Formula, Symmetry, Functional, Remark, Energy relative to the composition-weighted average of K2SrCr2O8 and Rb2SrCr2O8 in their R-3m forms [meV atom⁻¹]
Cr2SrKRbO8, #160, LDA+U, doubtful: it includes the strain energy of another functional's geometry, 3.494